- an isolated pair of neutral H and Ne atoms, lowest electronic state found, spin-unrestricted: scalar-relativistic r2SCAN Nα − Nβ at R = 0.05 Å 1, Nα − Nβ at R = 0.07 Å 1, Nα − Nβ at R = 0.1 Å 1, Nα − Nβ at R = 0.125 Å 1, Nα − Nβ at R = 0.15 Å 1, Nα − Nβ at R = 0.2 Å 1
- HCl/Ir(111): detailed balance with unit sticking on rev-vdW-DF2 (remark: this method missed its lab check on binding energies) log10(kd/s⁻¹) for desorption at 200 °C 11.3, log10(kd/s⁻¹) for desorption at 300 °C 11.7, log10(kd/s⁻¹) for desorption at 400 °C 11.9
- a-InGaZnO (In:Ga:Zn = 1:3:6), Zn atom (bonded to 4 O; 3.30 Å from the defect) at an O vacancy (charge +2; the missing O was bonded to 1 Ga and 2 Zn; nearest metals Ga at 1.8 Å, Zn at 2.6 Å, Zn at 3.0 Å, Zn at 3.3 Å and Zn at 3.5 Å): DFT (r2SCAN) (remark: such values missed their lab check; a learned potential made the glass; includes a lasting rearrangement of the glass) zinc-67 quadrupolar coupling C_Q 18.9 MHz, η (EFG) 0.13
- Si dangling bond (backed by two Ge and one Si) with added S near the interface of HfO2/SiO2 on Si0.75Ge0.25(001) strained to Si, 0.6 Å into the Si0.75Ge0.25 from interface 4, the lower (001) face of Si0.75Ge0.25 against SiO2: HISS (remark: one site in one model; the site was built around H, so may be tight; a lower structure may be missing; the passivant also bonds to other atoms; not checked against measurements) passivation reaction energy (negative if exothermic) exchanging atoms with orthorhombic S8 (Fermi level at mid-gap of Si0.75Ge0.25) -0.96 eV, passivation reaction energy (negative if exothermic) from H2S, releasing H2 (Fermi level at mid-gap of Si0.75Ge0.25) -0.46 eV
- gaseous Rh(EtCp)(CO), name: carbonyl(ethylcyclopentadienyl)rhodium: PBE0-D3(BJ)//ωB97X-D3(BJ) (remark: a ground state's spin is unsure) ΔE(singlet → triplet) excluding zero-point energy 0.06 eV
- the aqueous cleavage of the Si-Si bond of Si(SiH3)3-SiH3 (a cluster model of silicon) by HF, 3 further explicit waters, etchant at 1 mol/L, an alternative to the lowest path found, direct path with no adduct: r2SCAN-D4/SMD//B3LYP-D4 (remark: this method missed its lab check) overall free-energy barrier ΔG‡ (25 °C, largest climb from the reactants or any earlier minimum) 150.3 kJ/mol
- monoclinic HfO2 (P21/c), interstitial H next to interstitial N, charge +1, spin 1/2, about C1 symmetry: r2SCAN on HSE06 geometries (remark: this charge is never the stable one) total net spin on hydrogen atoms 0.03 electrons, total net spin on hafnium atoms 0.00 electrons, total net spin on nitrogen atoms 0.61 electrons, total net spin on oxygen atoms 0.35 electrons
- amorphous SiBCN containing 8 atomic percent hydrogen (modeled as Si28B24N54C8H10), one CH4 molecule, at one cell's lowest site, centred 3.09 Å from the nearest atom of the undisturbed glass, closest contact H to H 2.58 Å, at rest: r2SCAN+rVV10 (remark: the glass is a bond-switching model; for the intact gas, which may also react with the glass) 7th highest harmonic eigenfrequency of the guest with the glass immobilised 1310 cm^-1, 8th highest harmonic eigenfrequency of the guest with the glass immobilised 1310 cm^-1, 9th highest harmonic eigenfrequency of the guest with the glass immobilised 1300 cm^-1, 10th highest harmonic eigenfrequency of the guest with the glass immobilised 150 cm^-1, 11th highest harmonic eigenfrequency of the guest with the glass immobilised 130 cm^-1, 12th highest harmonic eigenfrequency of the guest with the glass immobilised 120 cm^-1
- an isolated pair of neutral Nb and Re atoms, lowest electronic state found, positive if the Re end is positive: scalar-relativistic r2SCAN dipole at 0.8 Å internuclear separation -0.23 D, dipole at 0.9 Å internuclear separation -1.23 D, dipole at 1 Å internuclear separation -1.60 D, dipole at 1.1 Å internuclear separation -1.71 D, dipole at 1.2 Å internuclear separation -1.75 D, dipole at 1.3 Å internuclear separation -1.84 D
- the reaction SiClN(C(CH3)(NCH3))(CH3)* → SiN(C(CH3)(NCH3))(CH3)* + Cl* on Ni/Si-terminated NiSi(111): rev-vdW-DF2 (remark: this method missed its lab check; the surface itself rearranges) activation energy (Ea) relative to the adsorbed reactant state 0.12 eV
- adsorbate-free Mo(110), N atom (bonded to 3 Mo of the surface) of adsorbed atomic N, coverage 0.89 per nm²: r2SCAN ΔSCF on r2SCAN+rVV10 geometries (remark: not checked against measurements) XPS chemical shift of N 1s vs. N bonded to 3 H in NH3(g) (adsorbate-free surface work function added) -4.53 eV, N 1s BE shift due to initial-state effects, relative to N with bonds to 3 H in NH3 vapor, with the adsorbate-free surface's WF added 1.20 eV, final-state (FS) term of the N 1s CLS (ref. N bound to 3 H in NH3 gas, adsorbate-free surface WF added) -5.73 eV
- a-InGaZnO (In:Ga:Zn = 4:2:3), Zn atom (neighbours O at 1.96, 1.96 and 1.98 Å; H at 1.65 Å; nearest metal Ga at 3.03 Å; 1.65 Å from the defect) at an O vacancy holding one H (charge -1; as H on metal; the missing O was bonded to 1 In, 1 Ga and 1 Zn; nearest metals Ga at 1.4 Å, In at 1.8 Å, Zn at 2.2 Å, In at 3.2 Å and Zn at 3.3 Å): HSE06 ΔSCF on r2SCAN geometries (remark: not checked against measurements; a learned potential made the glass; it may ionize in a larger cell; metals trap two of the electrons, and in HSE06 such forms are almost never as stable as charge +1; without the cell's charged background, about 0.2 eV higher per unit of positive charge) zinc 2p core-level binding energy minus its mean value in the film without defects -0.23 eV
- cobalt (Fm-3m), cleavage along the (111) plane, cut between atomic planes 2.00 Å apart: DFT-PBEsol largest magnetic moment on any atom after rigid separation by 1.05 Å 1.78 μB, largest magnetic moment on any atom after rigid separation by 1.4 Å 1.78 μB, largest magnetic moment on any atom after rigid separation by 1.9 Å 1.77 μB, largest magnetic moment on any atom after rigid separation by 2.6 Å 1.77 μB, largest magnetic moment on any atom after rigid separation by 3.6 Å 1.76 μB, maximum local magnetic moment at large rigid separation 1.76 μB
- pair of (001) TiN electrodes separated by amorphous HfO2 and amorphous SiO2 (stack enriched in O by 1.7 atoms/nm²), Ti atom (bonded to 1 C at 1.87 Å and 5 N at 2.11 to 2.35 Å; bonded to the added C; in the electrode's outer plane against the amorphous HfO2) at C on O's site (2.1 Å into the amorphous HfO2 from the electrode's outer plane) in a stack: PBEsol ΔSCF on r2SCAN geometries (remark: atoms' shifts narrowly missed their lab check; one small model of the interface; includes a wider rearrangement of the stack) Ti 2p core-level shift relative to the same atom in the defect-free structure -0.34 eV, initial-state term of ΔEB(Ti 2p) relative to the same atom in the defect-free model -0.89 eV, final-state (screening) contribution to the Ti 2p binding energy shift relative to the same atom in the defect-free structure 0.55 eV
- (0001)-oriented α-Al2O3 with a hydroxylated surface, 15.3 bridge-bonded OH per nm², reaction O-H* + O-SiMe2(NMe2)* → (O)2SiMe2* + HNMe2 (later ligand exchange; following O-H* + SiMe2(NMe2)2 → O-SiMe2(NMe2)* + HNMe2; the grafted Si is bonded to one O of the surface), 1.37 nm² cell: r2SCAN+rVV10 d(H–N) at the TS (bond formed) 1.08 Å, d(Si–O) at the TS (bond formed) 2.52 Å, TS bond length of the O–H bond that is cleaved 1.53 Å, TS bond length of the Si–N bond that is cleaved 1.93 Å, lower bound on ν‡ (imaginary mode, absolute value) 161 cm^-1
- gaseous ZnCl(NH2), name: amidochlorozinc: ωB97M-V//ωB97X-D3(BJ) N(2p) character of the hole left by vertical ionisation 91 %, rms radius of the orbital vacated by ionization without geometry relaxation 1.3 Å